First-principles data

Calculations on a Cl atom (in Cl2Hf; bonded to Hf, and to Hf of the surface) of the adsorbed product of the step O-H* + O-HfCl3* → (O)2HfCl2* + HCl (earlier: HfCl4 binds at O-H and loses Cl as HCl) on a-HfO₂ (6.7 OH/nm²) (coverage 0.84 × 10¹⁴ cm⁻²) with r²SCAN+rVV10 (remark: one small patch, and a learned potential made the glass; the product may have lower forms) yield a bond length Cl-Hf of 2.57 Å, a bond length Cl-Hf (to the surface) of 2.71 Å and a height above the adsorbate-free surface's top heavy atom of -0.6 Å.
With rev-vdW-DF2, we obtain for the band of the C-H stretch of CH2 bonded to C and N (the lower in wavenumber of 2 such; one mode per cell) at the reacting site after the step O-H* + SiMe3(NEt2) → O-SiMe2(NEt2)* + CH4 on α-cristobalite SiO2(101) with 4.9 single silanols per nm² (1.6 nm² cell) (remark: not checked against measurements; the product may have lower forms) an infrared intensity (per cell, field normal to the surface) of 7.5 km/mol.